Simulation summary

Y3PdZn3Ge2 (P-62m), (10-10) surface, 17.8 Å film; r2SCAN+D3(BJ); surface formation energy 1.7 J m-2